DFT results

| formula | space group | case | theory | magnetic moment [μB/atom] |
|---|---|---|---|---|
| hexagonal FeMnAs | P-62m | - | hybrid DFT (HSE06) | 1.95 |
| tetragonal Al₂Cu₂Co | I4mm | (110) surface, 8.4 Å film | HISS | 0.34 |